Computed values

Compound, Symmetry, Theory, Remark, Elastic Debye temperature θD [K]
IrCoGe2, Fm-3m, GGA-PBEsol, -, 248.8
ordered Ba0.5Sr0.5Fe2Se4, P4/m, SevenNet-0 (machine-learned potential), not the ground state, 150.1
WMoIrAg, Pmma, GGA-PBEsol, -, 373.5
ordered Cs0.5Rb0.5AuO, Immm, HSE, -, 137.9
MgY2Zn4, C2/m, r²SCAN, -, 326.3
Y2Ti2Ga2B, C2/m, r²SCAN, -, 369.5
VFe2Pb3, Cmmm, PET-OMat-S (machine-learned potential), -, 239.2
Zr2Ru3NiSi2Ge, Amm2, PET-OMat-S (machine-learned potential), -, 412.8
La2PtAl, R3m, GGA-PBEsol, -, 225.1
Hf2PtAu, P21/m, GGA-PBEsol, -, 219.2
Rb2CdF4, I4/mmm, PBEsol+D3, -, 265.4
Rb2CaZn2Se4, C2/m, GGA-PBEsol, -, 214.4
ScZrN2, R-3m, GGA-PBEsol, -, 790.6
ordered In0.25Ga0.75P0.25Sb0.75, P1, PET-OMAD-S (machine-learned potential), -, 234.0
Ag7Au2Cu, Pm, EAM (force field), -, 220.8
MgCdS2, P-4m2, PET-OMat-S (machine-learned potential), -, 268.5